Calculated properties

Compound	Space group	System	Method	Result
GdY2Zn6Al6	Fmmm	-	HISS	calculated energy band gap 0.00 eV
Mn$_4$Co$_8$Pb$_3$Si	R$\bar{3}$m	-	PET-OMat-S (machine-learned potential)	G$_{Hill}$ 68.94 GPa; Young's modulus (Voigt–Reuss–Hill average) 180.4 GPa; elastic stiffness c11 270.0 GPa; elastic stiffness c12 106.9 GPa; elastic stiffness c13 102.9 GPa; elastic stiffness c33 246.0 GPa
Hf$_2$Pt$_2$S$_3$Se$_5$	Pm	-	r²SCAN+rVV10	absorption edge at α = 10 μm⁻¹ 1.680 eV; reflectivity at 589 nm 47.07 %; refractive index at 589 nm 4.717; extinction coefficient at 589 nm 1.721; refractive index at 193 nm 2.264; extinction coefficient at 193 nm 1.570
tetragonal LiYO$_2$	-	-	HSE06+BSE	n at 589 nm including e–h interaction 1.976
Pb4CdTe5	I4/mmm	-	hybrid DFT (HSE06)	calculated direct gap E$_g$,dir 1.306 eV; optical transition energy (median) 2.500 eV
IrIn2BiO8	Cmmm	-	DFT (r2SCAN)	net magnetization 0.17 μB per atom
alpha-MnMoO4-type CrVO$_4$	C2/m	at 4.5 GPa	PBEsol+SOC	net magnetization 0.50 μB per atom
LiO$_2$Br	P4$_2$/ncm	cell parameters taken from LiO$_2$Cl	rev-vdW-DF2	elastic stiffness c11 44.54 GPa; elastic stiffness c12 39.06 GPa; elastic stiffness c13 22.06 GPa; elastic stiffness c33 27.52 GPa; elastic stiffness c44 -16.64 GPa